Computed values

- hexagonal PtTe in P63/mmc, hexagonal, at the lattice parameters of MgTe: DFT-r2SCAN DOS near E_F (about ±0.2 eV) 0.661 states/eV per atom, average Fermi velocity 5.223 10⁵ m/s
- FeAs in P63/mmc: DFT-PBEsol (remark: not the ground state) DOS near E_F (about ±0.2 eV) 0.892 states/eV per atom, average Fermi velocity 3.329 10⁵ m/s, spin polarization around the Fermi energy -33.34 %, largest local spin magnetic moment μ_spin 0.892 Bohr magnetons; vs experiment: FeAs (MnP type, Pnma): ordered moment = 0.5 μB (for Fe, double-helical magnetic order)
- hexagonal plutonium trichloride in P63/m, hexagonal: PBEsol+SOC (remark: doubtful) DOS near E_F (about ±0.2 eV) 1.956 states/eV per atom
- rhombohedral ordered Ba0.5Sr0.5Ni3 in R-3m, rhombohedral, external pressure of 2 GPa: DFT-r2SCAN DOS near E_F (about ±0.2 eV) 0.827 states/eV per atom